Q: What does HISS give for V$_{2}$Tl [I4/mmm, No. 139]?
A: The average volume per atom is 15.8 Å³ per atom.